Computed values

Crystal & Space group & Functional & Result \\
\hline
Pd$_{19}$Tl$_5$(001) slab & Pmm2 & RPBE & adsorption energy of whole H2O in RPBE -0.11 eV \\
monoclinic Cu2 Hg1 S2 Sn1 Te2 & C2 & the study of doping limits (r2SCAN+rVV10, against HSE06's band edges) & n-type doping limit below the conduction-band bottom 0.21 eV; p-type doping limit above the valence-band top -0.02 eV; lower doping limit -0.02 eV \\